First-principles data

Within r²SCAN+rVV10, a surface Pt atom (bonded to 3 Pt, and to 2 C and Al of the adsorbate; 1.8 Å above the adsorbate-free surface's top heavy atom) beside the adsorbed product of the step AlMe2* → AlMe* + Me* (earlier: AlMe3 monomer dissociates at its bond to Me) on bare Pt(111) (coverage 0.94 per nm²) (remark: one Me had left the Al atom beforehand, which the equation doesn't show; the program warned about the relaxation's electronic state; the product may have lower forms) is found to have a Pt-Pt bond length (min) of 2.57 Å, a longest Pt-Pt bond distance of 2.97 Å, a closest Pt–C contact distance to the adsorbate of 2.04 Å, a d_max(Pt–C) to the adsorbate of 2.05 Å and a Pt(surface)-Al(adsorbate) bond distance of 2.39 Å.